DFT results

ωB97X-D3(BJ) predicts that the saddle point for the gas-phase MoO2Br2 + Si2H6 → MoH(O)2Br + SiH3SiH2Br ligand-exchange reaction (singlet reaction channel) has a forming Si–Br bond length of 2.52 Å and a MBO(Si···Br) for the bond being formed of 0.58. ωB97X-D3(BJ) predicts that the transition state of the gas-phase ligand exchange SiBr4 + Zn(C2H5)2 → SiBr3CH2CH3 + Zn(C2H5)Br (singlet path) has a breaking Si–Br bond length of 2.26 Å, a MBO(Si–Br) for the breaking bond of 1.03, a breaking Zn–C bond length of 2.05 Å, a MBO(Zn–C) for the breaking bond of 0.65, a forming Si–C bond length of 2.51 Å and a MBO(Si···C) for the bond being formed of 0.40. ωB97X-D3(BJ) predicts that gaseous SiBr3 (name: tribromosilyl radical) has a central atom–ligand distance d(Si–Br) of 2.202 Å, a narrowest Br–Si–Br angle of 109 deg and a widest Br–Si–Br angle of 110 deg. ωB97X-D3(BJ) predicts that the TS for the gas-phase reaction of MoO2Br2 with cyclo[CH2SiH2CH2SiH2] to give MoO2(CH2SiH2CH2SiH2Br)Br (singlet path; second reactant: a molecular model of a carbosilane ring of two Si; surface modeled: a low-k organosilicate) has a forming Si–Br bond length of 2.75 Å and a MBO(Si···Br) for the bond being formed of 0.40.